Simulation summary

An O atom (bonded to 4 In at 2.16 to 2.32 Å) in a-In–Ga–Zn–O with cation ratio In:Ga:Zn = 3:2:1 (sample 8, generated by quenching, no defect introduced) was studied in r²SCAN (remark: such values missed their lab check; a learned potential made the glass; the sign means little, as η is near 1), where its ¹⁷O quadrupolar coupling constant C_Q equals 2.90 MHz and its η_Q equals 0.94.
the gas-phase dissociation InCl3(NCMe) → InCl3 + MeCN (NCMe: acetonitrile) was studied in CCSD(T)//ωB97X-D3(BJ) (remark: not checked against measurements), where its BDE(0 K) equals 0.95 eV.
α-In₂Se₃-type AlGaSe₂Te monolayer, atomic planes Se/Al/Te/Ga/Se from bottom to top (the polar form is the one with its fourfold metal below, in a form with sixfold metals and the middle anion off-centre, on the polar form's lattice) was studied in PBEsol (remark: not checked against measurements; rough, as the gap is nearly or fully closed; the gap closes away from the polar form, so it's sensitive to the k-mesh; the polar form is unstable), where its ΔE relative to the polar phase equals -238.44 meV per 5-atom cell.
Within rev-vdW-DF2, an ordered monolayer of the amine C4H11N (R-NH2 → RNH2*, R = butyl) on bare Ni(111) (4.81 molecules per nm², 1 per cell) (remark: not checked against measurements; uncertain by about 0.2 μB) is found to have an adsorption-induced change in the spin magnetic moment of the ferromagnetic slab of -0.2 μB per molecule.
Within LAK on r2SCAN geometries, an H atom (neighbours Ga at 1.61 Å (which has 3 O), Zn at 1.92 Å (3 O); nearest O at 2.77 and 2.78 Å) at an O vacancy holding one H (charge 0; as H on metal; the missing O was bonded to 2 Ga and 1 Zn; nearest metals Ga at 1.7 Å, Zn at 2.0 Å, Ga at 2.9 Å, Zn at 3.0 Å and Zn at 3.3 Å) in amorphous Ga-Zn-O with Ga:Zn = 1:5 (remark: not checked against measurements; a learned potential made the glass; it may ionize in a larger cell; this form is never the stable one in HSE06) is found to have an A_iso(¹H) of 19.6 MHz, a principal ¹H hyperfine coupling constant of least magnitude of 17.8 MHz, a ¹H hyperfine coupling tensor principal component (intermediate in magnitude) of 18.0 MHz and a principal ¹H hyperfine coupling constant of greatest magnitude of 23.1 MHz.
Within RPBE//rev-vdW-DF2, AlH(CH₃)Cl(ads) → Al(CH₃)Cl(ads) + H(ads) on Al-terminated Ni₂Al₃(10-11) (remark: this method puts whole depositions too far uphill) is found to have a ΔE_r (each adsorbed species calculated separately) of 0.22 eV.
A surface W atom (bonded to 10 W, and to Ga and C of the adsorbate; 0.1 Å above the adsorbate-free surface's top heavy atom) beside the adsorbed product of the step GaMe3 → GaMe2* + Me* on bare W(110) slab (adsorbate coverage of 0.88 per nm²) was studied in r2SCAN on r2SCAN+rVV10 geometries (remark: the product may have lower forms), where its ground-state QTAIM charge of W equals 0.13 e and its Bader charge on core-ionised W, counting the hole's positive charge equals -0.47 e.
Within HSE06 on r2SCAN geometries, an O atom (bonded to 3 In and 1 Zn; 2.53 Å from the defect) at interstitial H (charge -1; as H on metal; nearest metals In at 1.9 Å, In at 2.0 Å, Zn at 2.7 Å, In at 2.9 Å and In at 3.5 Å) in amorphous In-Zn-O with In:Zn = 5:1 (remark: such values missed their lab check; a learned potential made the glass; usually not the lowest form at this charge; includes a lasting rearrangement of the glass) is found to have a ¹⁷O quadrupolar coupling constant C_Q of -2.27 MHz.